DFT results

| Compound | Symmetry | System | Theory | Remark | Result |
|---|---|---|---|---|---|
| PdCu5 | Cmmm, #65 | (100) facet, 7.3 Å film | r2SCAN+SOC | - | work function Φ 4.66 eV |
| Sn2PbP2Se6 | P-3, #147 | - | DFT-r2SCAN | - | second-order elastic constant C33 55.27 GPa; second-order elastic constant C44 18.58 GPa; alloy formation enthalpy from the P-3 parent compounds Sn3P2Se6 and Pb3P2Se6 6.067 meV per atom; Poisson's ratio νH in the Hill approximation 0.361; longitudinal acoustic velocity (polycrystalline average) 3.127 km s⁻¹; vt (polycrystal) 1.456 km s⁻¹ |
| RhSn | P63/mmc, #194 | (11-20) facet, 7.8 Å film | DFT-r2SCAN | - | mean nearest-neighbour distance 2.598 Å; slab thickness between the outermost nuclei 5.970 Å; shortest interatomic contact 2.588 Å |
| Ta3In | P4/mmm, #123 | (110) facet, 7.2 Å film | SG4 | - | electronic density of states near the Fermi level (within about 0.2 eV) 0.950 states/eV per atom |
| Ti2Pt9In | P4/mmm, #123 | W_Ti center, 1 in 4 | PBEsol+DMFT | - | largest long-lived d-shell local moment in the paramagnetic state 0.064 Bohr magnetons; max. d-shell μ_inst 1.545 Bohr magnetons |
| La4Cs4SeS3Te4 | R3m, #160 | - | PET-OMAD-S (machine-learned potential) | - | second-order elastic constant C44 17.85 GPa; highest zone-center phonon frequency of the computed cell 230.7 cm^-1; alloy formation enthalpy from the R3m parent compounds LaCsSeTe and LaCsSTe 0.707 meV per atom; Poisson's ratio νH in the Hill approximation 0.287; longitudinal acoustic velocity (polycrystalline average) 3.129 km s⁻¹; vt (polycrystal) 1.710 km s⁻¹ |
| Rb2CrCl4 | I4/mmm, #139 | (100) facet, 12.4 Å film | HSE12s | doubtful: it includes the strain energy of another functional's geometry | E_surf 0.15 J/m² |
| Na2Li2SrP2 | R-3m, #166 | (11-20) facet, 8.8 Å film | rev-vdW-DF2 | - | EA 2.88 eV |
| CdAt2 | C2/m, #12 | - | rVV10 | doubtful | directionally averaged hole effective mass (harmonic mean) 0.728 m_0 |
| KO | Cmce, #64 | (110) facet, 4.8 Å film | DFT (LDA) | - | VBM depth below vacuum 2.29 eV |
| MoNi3 | P63/mmc, #194 | Mo_Ni^0 center, 24-atom cell, Ni-rich | DFT-PBEsol | - | ΔEf 0.57 eV |
| MnIr5 | Cmmm, #65 | (010) facet, 5.7 Å film | DFT-HSE06 | doubtful | work function Φ 5.25 eV |
| Sr2LaRh | R3m, #160 | (11-20) facet, 10.4 Å film | DFT-HSE06 | doubtful: it includes the strain energy of another functional's geometry | E_surf 0.49 J/m² |
| Y2Au2Bi | P4/mbm | (100) surface, 11.8 Å film | rev-vdW-DF2 | - | electronic density of states near the Fermi level (within about 0.2 eV) 0.693 states/eV per atom |
| Zr3Se4 | - | (001) film, about 12 Å thick, with Te for the outermost Se | DFT-HSE06 | - | electronic density of states near the Fermi level (within about 0.2 eV) 0.264 states/eV per atom |
| D03 Fe3Al | - | Re_Fe center (next to 8 Fe), 1 in 24 | DFT-PBEsol | - | electronic density of states near the Fermi level (within about 0.4 eV) 1.064 states/eV per atom; electron spin polarization in an energy window around EF -2.78 %; highest spin magnetic moment among all atomic sites 2.418 Bohr magnetons |
| Mo8Rh4AlNi3 | I4/mmm, #139 | - | DFT-r2SCAN | - | atomic volume 14.0 Å3/atom |
| Sr2FeNiO6 | Fm-3m, #225 | Cu_Fe center, 1 in 4 | HLE17 | doubtful | electron spin polarization in an energy window around EF -52.16 %; net spin magnetic moment per cell 17.88 Bohr magnetons |
| MoRuAl | I4mm, #107 | (110) facet, 4.2 Å film | BEEF-vdW | doubtful: it includes the strain energy of another functional's geometry | E_surf 2.54 J/m² |
| Ba2Cu3BiO6 | P4/mmm, #123 | - | DFT-r2SCAN | - | atomic volume 15.1 Å3/atom |
| HfTi3CrC5 | R3m, #160 | V_Hf^0 center, 40-atom cell | DFT-r2SCAN | - | mean radial displacement of the defect's first coordination shell (positive outward) 0.057 Å; largest displacement magnitude among host-lattice atoms 0.076 Å |
| WMoTe4 | - | Cr_W center in a sheet, 1 in 6 | vdW-DF3-opt2 | - | EA 4.25 eV |
| ZrSnS2Te2 | P3m1, #156 | Bi_Sn center (next to 6 S), 1 in 8 | HSE06+D3(BJ) | - | electronic density of states near the Fermi level (within about 0.4 eV) 0.185 states/eV per atom |
| Ni3Si | Pm-3m | Mg substituting for Ni, 1 in 24 | DFT-r2SCAN | - | lattice parameter a 3.485 Å; ⟨dNN⟩ (dopant site, 12-fold coordination) 2.516 Å; ΔV_atom/V_atom 1.761 % |